At the hybrid DFT (HSE06) level, intermetallic Y3AgGa2 (P4/mmm, no. 123) (fixed Sc3AgGa2 cell) shows a density of states within about 0.2 eV of the Fermi level of 0.416 states/eV per atom.

At the PET-MAD-S 1.6 (machine-learned potential) level, Na2Ag3F4Br (Cm, no. 8) shows a highest zone-centre vibration of the computed cell of 361.3 cm⁻¹.